DFT results

optB88-vdW//r2SCAN+rVV10 predicts that an inhibitor layer of (dimethylamino)trimethylsilane (bound by SiMe3(NMe2) → SiMe3(NMe2)*) on amorphous Al2O3 surface with 7.2 F atoms per nm² (1.11 nm² of surface per supercell) (remark: r2SCAN+rVV10 missed its lab check on layers' densities and losses; one more molecule would fit; one patch of a glass that a learned potential made; the slab has a lower form) has a reaction energy per newly adsorbed molecule as the surface density rises from 0 to 0.9 molecules/nm² of -2.03 eV and a reaction energy per newly adsorbed molecule as the surface density rises from 0.9 to 1.8 molecules/nm² of -0.78 eV.